Simulation summary

| Compound | Case | Functional | Remark | Passivation reaction energy (negative if exothermic) exchanging atoms with α-rhombohedral B and Si (Fermi level at mid-gap of Si0.5Ge0.5) [eV] |
|---|---|---|---|---|
| Si dangling bond (backed by one Ge, one O and one Si) with B in place of the Si near the interface of HfO2/SiO2 on Si0.5Ge0.5(001) strained to Si | 0.6 Å into Si0.5Ge0.5 from interface 1 (top (001) face of Si0.5Ge0.5, in contact with SiO2) | r2SCAN | one site in one model; not checked against measurements | -0.30 |